## Ba4Zr3O10 (space group I4/mmm)
HSE06 hybrid DFT results
calculated direct band gap: 4.90 eV
calculated Eg (with SOC): 4.71 eV
ρ_calc: 6.16 g/cm^3
energy above the lowest-energy combination of other phases: 0 meV/atom

## CuV2O6 (space group P-1)
r²SCAN+U results
calculated direct band gap: 1.59 eV